| formula | space group | case | functional | remark | conduction band minimum below the vacuum level [eV] |
|---|---|---|---|---|---|
| orthorhombic SiAs2 | - | two-dimensional (2D) nanosheet, 3 layers | TASK | - | 3.45 |
| PtTe | - | (101)-oriented slab, about 14 Å thick, with Se for the outermost Te | HSE06 | - | 4.78 |
| LaPTe | - | (010)-oriented slab, about 8 Å thick (on the ordered crystal's own axes) | optB88-vdW | - | 4.33 |
| BiKO2 | C2/c | (100)-oriented surface, 12.8 Å film | LDA | - | 3.69 |
| BiK3O4 | P-1 | (010)-oriented surface, 12.3 Å film | HSE06 | - | 3.13 |
| PtSn2S5Se | - | point defect V_S (q = 0) (site 3 of 5) in a sheet, 27-atom cell | EV93 | doubtful | 4.11 |
| Sn3Ge2Se10 | C2/m | sheet, 2 layers | PBEsol+D3(BJ) | - | 5.43 |
| ordered Mg0.2Zn0.8Se0.8Te0.2 | Imm2 | (010)-oriented surface, 6.1 Å film | SG4 | - | 3.61 |
| Ba4P2O | Cmce | (110) surface, 13.0 Å film | HISS+SOC | - | 1.20 |
| MgZnO2 | P-4m2 | (100) surface, 14.6 Å film | PBEsol | - | 3.84 |
| Al2GaBP4 | P3m1 | (11-20)-oriented surface, 7.4 Å film | HSE06 | - | 3.67 |
| BiSeBr | P3m1 | two-dimensional (2D) nanosheet, 2 layers | r²SCAN+D3(BJ) | doubtful | 4.44 |
| CsICl6 | R-3m | (11-20)-oriented surface, 5.0 Å film | mBEEF | - | 5.15 |
| Cs2GeBr6 | Fm-3m | (110) surface, 11.3 Å film | PBEsol | - | 5.36 |
| Sb2Se3 | - | point defect Te_Se (site 1 of 2) in a sheet, 1 in 18 | r2SCAN | doubtful: the result may have an error that comes from the set-up or the analysis | 3.86 |
| Ba4Bi2O | I4mm | (100) surface, 5.2 Å film | r2SCAN | - | 1.44 |
| AuRb3I2 | I4/mmm | (100)-oriented surface, 5.1 Å film | r²SCAN+D4 | - | 1.44 |
| ZnSnSeTe | P6_3mc | two-dimensional (2D) nanosheet, 2 layers | rVV10 | doubtful | 5.37 |
| GaAgTe2 | P2_1/c | (010)-oriented surface, 8.2 Å film | r2SCAN | - | 3.92 |
| Al2GeTe | I-42d | (110)-oriented surface, 19.0 Å film | MS-PBEl | - | 4.13 |
| CaRbSb | - | (100)-oriented slab, about 11 Å thick, with Mg for the outermost Ca | PBEsol | - | 2.81 |
| alpha-LiIO3 | - | (10-10)-oriented surface, 18.7 Å film | SCAN | - | 2.92 |
| ordered Mg0.25Cd0.25Hg0.5Te | R3m | (11-20)-oriented surface, 4.6 Å film | WC | - | 3.22 |
| Ge3SiC | Cm | (010)-oriented surface, 5.5 Å film | optB88-vdW | - | 4.40 |